| crystal | space group | case | functional | V/N [Å³ per atom] |
|---|---|---|---|---|
| Y4Ir7Ga6 | Im-3m | no spin | r2SCAN | 17.2 |
| LiNbCoAl4 | P4/mmm | no spin | r2SCAN | 15.1 |
| LuTaN | P4/nmm | - | r2SCAN | 15.4 |
| CuBeAlS₃ | C222 | - | PBE | 17.3 |